DFT results

Q: What does r2SCAN give for tetragonal LaNi$_4$P$_3$ (space group P4/mmm)?
A: The field gradient Vzz (La) is -1.59 ×10²¹ V/m², the field gradient's asymmetry (La) is 0.00, the quadrupole coupling size (La) is 7.91 MHz, the highest NQR line (La) is 1.70 MHz, the field gradient Vzz (Ni) is -1.60 ×10²¹ V/m² and the field gradient's asymmetry (Ni) is 0.27.

Task: estimate the r²SCAN+rVV10 result for monoclinic NbVS$_4$ (space group Pm).
Answer: theoretical least direct gap slope with log volume 3.98 eV, log moment slope with log volume 0.57 and hydrostatic bulk modulus 36.3 GPa

Q: What does r2SCAN give for triclinic Ca$_5$Ti$_2$N$_6$ (space group P$\bar{1}$)?
A: The elastic constant (C44) is 47.8 GPa, the elastic constant (C55) is 27.6 GPa, the elastic constant (C66) is 56.1 GPa, the elastic constant (C14) is -2.3 GPa, the elastic constant (C15) is -16.4 GPa and the elastic constant (C16) is 6.7 GPa.

Q: What does r²SCAN shifted to the HSE06 gap+SOC give for triclinic CsLiPb$_2$Cl$_6$ (space group P1)?
A: The onset of direct absorption at 1 per μm is 2.89 eV, the theoretical onset above band gap is 0.08 eV, the onset of direct absorption at 10 per μm is 3.49 eV, the direct absorption at 589 nm is 0.00 per μm and the efficiency of an ideal solar cell 0.5 μm thick by direct absorption is 5.6 %.

Task: estimate the r2SCAN result for rhombohedral Y$_2$Ir$_5$B$_2$ (space group R$\bar{3}$m).
Answer: volume 15.0 Å³/atom

Q: What does r²SCAN+rVV10 give for rhombohedral ScHCl (space group R$\bar{3}$m)?
A: The mean Bader basin volume (Sc) is 10.9 Å³, the mean Bader basin volume (H) is 8.5 Å³ and the mean Bader basin volume (Cl) is 26.5 Å³.

Task: estimate the r²SCAN+U result for MnSb4O12 (space group P1).
Answer: bulk over shear modulus 1.51, longitudinal sound speed 6.24 km/s, transverse sound speed 3.70 km/s, mean sound speed 4.10 km/s, Debye temperature 536 K and minimum lattice thermal conductivity 1.5 W/(m K)

Q: What does r2SCAN give for Ce7Pt3 (space group P63mc)?
A: The formation energy is -0.74 eV/atom.

Task: estimate the r2SCAN result for rhombohedral LaYPS (space group R3m).
Answer: colour CIELAB (L*) 49, colour CIELAB (a*) -11, colour CIELAB (b*) -16 and colour CIELAB (C*) 19

Task: estimate the r2SCAN result for tetragonal RuRh$_5$Pd$_2$ (space group I4/mmm).
Answer: shear modulus 130 GPa, Young's modulus 333 GPa, Poisson ratio 0.28, density 12.3 g/cm³, hydrostatic bulk modulus 255 GPa and universal anisotropy index 0.28

Task: estimate the r2SCAN result for tetragonal Mn$_2$Pt$_9$As (space group P4/mmm).
Answer: site moments (Mn) 4.13 μB

Task: estimate the r2SCAN result for tetragonal Y$_2$AsSe (space group P4/mmm).
Answer: absorption of a small sphere in water (400 to 700 nm) 11 μm²/μm³ and absorption of a small sphere in water (700 to 1350 nm) 25 μm²/μm³

Task: estimate the r2SCAN result for monoclinic La$_3$Pt$_4$Zn$_2$ (space group C2/m).
Answer: absorption of a small sphere in water (400 to 700 nm) 16 μm²/μm³ and absorption of a small sphere in water (700 to 1350 nm) 6.0 μm²/μm³

Task: estimate the r²SCAN+U result for monoclinic SrFe$_2$O$_4$ (space group P2$_1$/m).
Answer: hole mass (along a) 0.71 m_e, hole mass (along b) 17 m_e and hole mass (normal to the ab plane) 20 m_e

Task: estimate the r2SCAN result for tetragonal Er$_2$FeGa$_8$ (space group P4/mmm).
Answer: resistivity times mean free path along worst axis 22.6 ×10⁻¹⁶ Ω m²

Task: estimate the r²SCAN+rVV10 result for CeAg2SnBr8 (space group #10).
Answer: magnetisation 0.024 T and spin polarisation at Fermi level 61 %

Q: What does r2SCAN give for Sc2NbRu5Si2 (space group P4/mbm)?
A: The permittivity at 633 nm (ε1) is 23 and the permittivity at 633 nm (ε2) is 21.

Task: estimate the r2SCAN result for ScF3 (space group R-3c).
Answer: hole mass (in the ab plane) 4.8 m_e and hole mass (along c) 4.9 m_e

Q: What does r²SCAN+rVV10 give for monoclinic Cs$_2$BaNpSe$_4$ (space group P2/m)?
A: The theoretical least direct gap is 0.87 eV and the theoretical band gap with spin-orbit coupling is 0.78 eV.

Q: What does r2SCAN give for Ta2FeRu5B2 (space group P4/mbm)?
A: The mean Bader basin volume (Ta) is 12.8 Å³, the mean Bader basin volume (Fe) is 10.3 Å³, the mean Bader basin volume (Ru) is 15.3 Å³ and the mean Bader basin volume (B) is 7.1 Å³.

Q: What does r2SCAN give for RbC4O2N2H3S (space group C2/m)?
A: The theoretical least direct gap is 3.26 eV.

Task: estimate the r2SCAN result for monoclinic Sc$_3$BiAsO (space group P2$_1$/m).
Answer: mean interband ε2 from 800 to 2500 nm 9.4

Q: What does r2SCAN give for monoclinic Sr$_2$PtHfO$_6$ (space group P2$_1$/c)?
A: The shear modulus is 84.0 GPa, the Young's modulus is 218 GPa, the Poisson ratio is 0.30, the density is 8.27 g/cm³, the hydrostatic bulk modulus is 181 GPa and the universal anisotropy index is 0.41.

Task: estimate the r²SCAN+U result for orthorhombic AgCoPtO$_4$ (space group Imma).
Answer: electron density of states mass 2.7 m_e, effective density of conduction states at 300 K 1.1e+20 per cm³, distance to the next conduction band 0.17 eV, hole mass 6.1 m_e, hole density of states mass 13 m_e and effective density of valence states at 300 K 1.1e+21 per cm³